First-principles data

## ordered Hf$_{0.5}$Zr$_{0.5}$O$_{2}$ (space group Pc), $\mathrm{H_{i}}$–$\mathrm{F_{O}}$ center, O site, 1 Hf + 2 Zr neighbours at a mean 2.11 Å, net moment 1 μB at charge -1 and 0 μB at charge -2
r²SCAN results
remark: one charge is never the lowest (negative U); one vibration describes it poorly; from an extrapolated curve; such values missed their lab check
Huang-Rhys parameter for charge state -2, from the relaxed geometry of charge state -1: 62